{"formula": "Ti3MnFe2", "sg": "P4/mmm", "case": "external pressure of 2 GPa", "xc": "DFT (PBEsol)", "mean atomic volume [Å3/atom]": 12.4}
{"formula": "MgPd2Zn3", "sg": "P6/mmm", "xc": "vdW-DF-C09", "remark": "without LO-TO splitting", "highest phonon wavenumber at q = 0 (without LO–TO splitting) [cm^-1]": 357}
{"formula": "Ta2W2Ag", "sg": "I4/mmm", "case": "in the Ta2W2Ru lattice", "xc": "HSE06 hybrid DFT", "N(E) within ~0.2 eV of EF [states/eV per atom]": 0.539}
{"formula": "Cd2Pb2SeTe3", "sg": "R3m", "xc": "r2SCAN meta-GGA", "calculated band gap [eV]": 1.07}
{"formula": "ScInO3", "sg": "Pna21", "xc": "mBEEF", "calculated band gap [eV]": 3.33}
{"formula": "ordered Nb0.5Ta0.5Mo2", "sg": "Cmmm", "xc": "r²SCAN+SOC", "N(E) within ~0.2 eV of EF [states/eV per atom]": 0.407}
{"formula": "CsSrH2F", "sg": "P4/mmm", "case": "(001) plane strained biaxially by +2%", "xc": "r2SCAN meta-GGA", "remark": "without LO-TO splitting", "highest phonon wavenumber at q = 0 (without LO–TO splitting) [cm^-1]": 960}
{"formula": "Ga3P2Sb", "sg": "I-4m2", "case": "(001) plane strained biaxially by +2.4%", "xc": "DFT (PBEsol)", "mean atomic volume [Å3/atom]": 23.2}
{"formula": "Ga3AlPAs3", "sg": "Pmm2", "case": "+3% biaxial strain in the (001) plane", "xc": "r2SCAN meta-GGA", "mean atomic volume [Å3/atom]": 22.9}
{"formula": "rock-salt TiC", "sg": "Fm-3m", "case": "+2% uniaxial strain along [111]", "xc": "HSE06 hybrid DFT", "lowest zone-center optical phonon frequency (negative if imaginary) [cm^-1]": 505.8}
{"formula": "Mg2Cd2ZnTe5", "sg": "R3m", "xc": "PET-OMat-S+D3(BJ) (machine-learned potential)", "mean atomic volume [Å3/atom]": 32.7}
{"formula": "CaLaIrZn", "sg": "Amm2", "xc": "MS1", "N(E) within ~0.2 eV of EF [states/eV per atom]": 0.645, "average Fermi velocity [10⁵ m/s]": 3.585}
{"formula": "Co2NiSn4", "sg": "R-3m", "xc": "r2SCAN meta-GGA", "crystal density [g cm⁻³]": 8.613, "average nearest-neighbor distance [Å]": 2.561, "length of lattice vector a [Å]": 4.043, "lattice constant c [Å]": 26.61, "average Ni-site bond length (8 nearest neighbors) [Å]": 2.612}
{"formula": "Zn2TiGeO6", "sg": "R3", "xc": "rev-vdW-DF2", "directionally averaged hole effective mass (harmonic mean) [m_e]": 2.801, "mixing enthalpy with respect to R3c ZnTiO3 and R3c ZnGeO3 [meV per atom]": -5.489}
{"formula": "BaVBiO6", "sg": "P312", "xc": "WC", "calculated band gap [eV]": 0.97}
{"formula": "Al4RhNi", "sg": "I422", "xc": "r2SCAN meta-GGA", "crystal density [g cm⁻³]": 5.020, "average nearest-neighbor distance [Å]": 2.503, "length of lattice vector a [Å]": 5.852, "lattice constant c [Å]": 5.207, "average Al-site bond length (4 nearest neighbors) [Å]": 2.503}